DFT results

HSE06 gives the V_O-V_O associate in B4 zinc oxide a spin magnetic moment in the +2 charge state of 0 μ_B and a spin magnetic moment in the 0 charge state of 0 μ_B.
r²SCAN+rVV10 gives a self-trapped electron in TlRe3Se4Cl2 (P-1) (remark: no self-trapped carrier was found) a trapping energy of 0.00 eV.